LiMnAu2 in Fm-3m by WC => total magnetic moment per atom 1.0 μ_B/atom
langasite Ba3Fe3Si2TaO14, spins parallel by SOGGA (remark: doubtful: the cell isn't fully relaxed) => total magnetic moment per atom 0.7 μ_B/atom
MnFe8Pt2Pd in Amm2, +6.75% shear strain between [001] and [010] by PBEsol (remark: not the ground state) => total magnetic moment per atom 2.1 μ_B/atom
CdCr2TiO6 in R3 by r2SCAN => total magnetic moment per atom 0.6 μ_B/atom